DFT results

compound; space group; functional; directional harmonic mean hole mass ⟨1/mh*⟩⁻¹ [m₀]
Rb5NaSe3; P-62m; DFT-PBEsol; 0.674